5-layer stack of WS2 in AbA BaB CbC BcB CbC stacking, registry given bottom first, anions in caps by rev-vdW-DF2 with spin-orbit coupling (remark: not checked against measurements) -> mean electrostatic potential at layer 2's atoms minus layer 1's (from the bottom) 9.1 mV, mean electrostatic potential at layer 3's atoms minus layer 2's (from the bottom) 60.2 mV, mean electrostatic potential at layer 4's atoms minus layer 3's (from the bottom) -0.3 mV, mean electrostatic potential at layer 5's atoms minus layer 4's (from the bottom) -8.1 mV